Computed values

Compound  Space group  System  observed  Theory  Result
LaCrC  P4/nmm  -  -  r2SCAN+rVV10  calculated band gap of the monolayer 0.00 eV
(10-11) AlB2-type VB$_{2}$ surface  P6/mmm  B-terminated, with V beneath  VB2 (P6/mmm): work function 3.88 eV (probably effective work function, type uncertain, thermionic emission)  r²SCAN  work function Φ 4.68 eV